Crystal, Symmetry, Method, Total magnetic moment per atom [μB/atom]
Li2Fe2(SO4)2F3, No. 1, r2SCAN+U, 0.06